Calculated properties

1. tetragonal UOTe (space group P4/nmm, no. 129): HSE06 (remark: doubtful) near-Fermi-level density of states (DOS, window half-width ≈ 0.4 eV) 0.058 states/eV per atom, degree of spin polarisation around E$_{F}$ 36.61 %
2. orthorhombic Nb$_{2}$Ru$_{2}$CN (space group Imma, no. 74): AM05 near-Fermi-level density of states (DOS, window half-width ≈ 0.4 eV) 0.706 states/eV per atom